stannite CdCu2SiTe4, (001) in-plane biaxial strain of +1.5% | evGW@r2SCAN | calculated smallest valence-to-conduction band gap at the same k-point: 1.018 eV
monoclinic HgN2 [C2/m] | HSE | calculated smallest valence-to-conduction band gap at the same k-point: 1.473 eV
orthorhombic AsFO [Pna21] | GW (G0W0 from PBEsol) | calculated smallest valence-to-conduction band gap at the same k-point: 6.706 eV
orthorhombic F5KRbSc [Pmmm] | AM05 | calculated smallest valence-to-conduction band gap at the same k-point: 6.587 eV
Fr2NaGaCl5F [I4mm] | DD-r2SCANH | calculated smallest valence-to-conduction band gap at the same k-point: 6.406 eV
tetragonal Cd4SSeTe2 [P-42m] | HSE | calculated smallest valence-to-conduction band gap at the same k-point: 1.331 eV
triclinic BiBr5IInRb2 [P1], at the lattice parameters of K2InBiIBr5 | HSE | calculated smallest valence-to-conduction band gap at the same k-point: 1.297 eV
monoclinic AsIn4P3 [Cm] | HSE | calculated smallest valence-to-conduction band gap at the same k-point: 1.166 eV